Within r2SCAN shifted to the HSE06 gap + spin-orbit coupling, SrPb4Se5 (space group #71) is found to have a refractive index at 589 nm (along a) of 4.83, a refractive index at 589 nm (along b) of 4.33 and a refractive index at 589 nm (along c) of 4.84.
Within r2SCAN, K2SnSi6O15 (space group #2) is found to have an energy of formation of -2.82 eV per atom.